## Ni1 Si1 in #62, randomly placed In atoms on Si sites, 12.0 defects per 100 lattice sites, i.e. 24% of the Si sublattice
PBEsol results
remark: a cell changed shape, which a film might not allow
minimum interatomic distance r_min for In-In pairs: 2.82 Å
shortest In–Si distance: 2.68 Å
shortest In–Ni distance: 2.41 Å
minimum interatomic distance r_min for Si-Si pairs: 2.46 Å
shortest Si–Ni distance: 2.17 Å
minimum interatomic distance r_min for Ni-Ni pairs: 2.40 Å